{"compound": "o-HfO2", "space_group": "Pca21, orthorhombic", "system": "W-on-Hf substitution (W_{Hf}), charge -2, spin 1, about C1 symmetry, nucleus: Hf with 8 O at 2.03 to 2.76 Å, 3.7 Å from the atom with the most spin", "method": "HSE06", "remark": "hardly checked against measurements for such a metal; this charge is never the stable one; the electron may be partly the host's own; the isotropic part lacks core polarization", "Hf-177 isotropic HFCC [MHz]": 7.56, "dipolar ¹⁷⁷Hf hyperfine coupling constant T (A∥ = a_iso + 2T) [MHz]": 0.25}